DFT results

Q: What does DFT (r2SCAN) give for a CuPt-ordered GaP0.5As0.5(11-20) slab (6.0 Å film)?
A: The ionization potential (IP) is 5.5 eV.

Q: What does DFT-PBEsol give for a Ge3SSeTe(010) slab (Cm) (4.0 Å film)?
A: The ionization potential (IP) is 5.1 eV.

Task: estimate the MS2 result for a Li4PH(001) slab (I41/a) (15.1 Å film).
Answer: ionization potential (IP) 3.5 eV

Task: estimate the RPBE result for the (100) surface plane of yttrium scandium indium nitride YSc2InN4 (I-4m2) (6.9 Å film).
Answer: ionization potential (IP) 3.3 eV

Q: What does DFT (LDA) give for the (110) surface of ZnO (F-43m) (8.0 Å film)?
A: The ionization potential (IP) is 6.3 eV.
When ZnO (P63mc) is measured, the ionisation energy is 7.3 eV (n-type, depends on adsorbed gases).

Task: estimate the HSE06@PBE result for a monoclinic HfO2(010) slab (P21/c) (5.2 Å film).
Answer: ionization potential (IP) 5.2 eV

Q: What does DFT (r2SCAN) give for a corundum-type Lu2S3(0001) slab (6.0 Å film)?
A: The ionization potential (IP) is 4.9 eV.

Q: What does vdW-DF-cx give for the (110) surface of HfSiO4 (F-43m) (8.7 Å film)?
A: The ionization potential (IP) is 5.7 eV.

Task: estimate the PBE+D3 result for the (100) surface of Mg2SnSiN4 (I-4) (11.8 Å film).
Answer: ionization potential (IP) 5.0 eV

Q: What does SCAN give for an ordered Hf0.5Zr0.5S2(100) slab (I-4m2) (7.6 Å film)?
A: The ionization potential (IP) is 6.0 eV.

Q: What does HSE06@PBE give for the (001) surface plane of strontium calcium germanide SrCaGe (Pnma) (18.4 Å film)?
A: The ionization potential (IP) is 2.7 eV.

Q: What does DFT (LDA) give for a two-dimensional crystal of rhombohedral BN (5 layers) (remark: doubtful)?
A: The ionization potential (IP) is 5.5 eV.

Task: estimate the DFT-PBE result for the (010) surface plane of tin lead magnesium selenide SnPb2Mg3Se6 (C2/m) (12.4 Å film).
Answer: ionization potential (IP) 4.4 eV

Q: What does PBE+D4 give for a two-dimensional crystal of 2H β-GaSe (1 layer)?
A: The ionization potential (IP) is 5.9 eV.
In the lab, GaSe (phase not stated) shows an ionisation energy of 5.4 eV.

Task: estimate the DFT-PBE result for a (100) thin film of titanium oxide TiO2 (about 9 Å thick, with S for the outermost O).
Answer: ionization potential (IP) 6.2 eV

Task: estimate the LAK result for a (10-10) thin film of magnesium telluride MgTe (about 12 Å thick, with S for the outermost Te).
Answer: ionization potential (IP) 6.0 eV